formula, symmetry, case, method, result
In2Cu4TiMg, "P4/mmm, tetragonal", "palladium substituting for copper, substituted fraction x = 1/16", r²SCAN, D(E) averaged from about 0.4 eV below to about 0.4 eV above E_F 0.339 states/eV per atom
SnAg2AsSe4, "P1, triclinic", "neutral arsenic monovacancy, 32-atom supercell", r²SCAN, average displacement of first-nearest-neighbor atoms away from the defect site 0.377 Å; maximum host-atom displacement Δr_max 0.608 Å